First-principles data

hydroxylated α-cristobalite SiO$_{2}$(101) (single silanols, 4.9 OH/nm²), band of the antisymmetric deformation of CH3 bonded to Si (6 modes per cell) at the reacting site before the step O-SiMe3* + GaMe3 → O-GaMe2* + SiMe4 (earlier: SiMe3(NMe2) binds at O-H and loses NMe2 as HNMe2), 1.6 nm² cell / r²SCAN+rVV10 (remark: such values missed their lab check in r2SCAN+rVV10) / harmonic wavenumber (intensity-weighted mean) 1455 cm-1 / harmonic wavenumber with D in place of H 1049 cm-1